Q: What does GGA-PBEsol give for Rb$_{2}$SnCl$_{4}$ in C2/m?
A: The volume is 30.9 Å3/atom.